Simulation summary

Within rev-vdW-DF2//r2SCAN+rVV10, the reaction O-H* + HfCl4 → O-HfCl3* + HCl (first ligand exchange) on amorphous Al2O3 with 7.2 OH per nm² (1.11 nm² cell) (remark: not checked against measurements; one patch of a glass that a learned potential made; other bonds change too) is found to have an adsorption energy before reaction (negative if bound) of -2.13 eV, a ΔE_rxn from the separated reactants to the separated products of -1.12 eV, a ΔE_rxn from the separated reactants to the adsorbed products, prior to desorption of -1.34 eV and an energy of desorption of the gaseous product of 0.22 eV.